Calculated properties

Task: estimate the DFT (r2SCAN) result for ScV4Si3 [Amm2].
Answer: d ln μ/d ln V of the magnetic moment μ 4.81 and inverse volume compressibility 133 GPa

Q: What does DFT (r2SCAN) give for AlHfRh [P-62m, #189]?
A: The mean net atomic charge of Hf from Bader analysis is 1.61 e, the mean net atomic charge of Rh from Bader analysis is -2.92 e and the mean net atomic charge of Al from Bader analysis is 1.31 e.

Q: What does r²SCAN+U give for BiCr2O8Ta [Cmmm, #65]?
A: The V/N is 11.3 Å³ per atom.

Q: What does hybrid DFT (HSE06) give for Ce2AuP2O [P-1]?
A: The computed energy band gap is 0.37 eV.